Computed values

MgZnCdSe2Te (Cm, monoclinic) by PET-OMAD-S (machine-learned potential) → G_H 16.64 GPa, E_VRH 44.66 GPa, ω_max(Γ) of the simulation cell 306.1 cm⁻¹, formation energy referenced to the P3m1 phases of MgZn2Se2Te and MgCd2Se2Te -0.219 meV atom⁻¹, Poisson's ratio from the Hill-averaged bulk and shear moduli 0.342, longitudinal sound speed in the polycrystalline material 3.755 km/s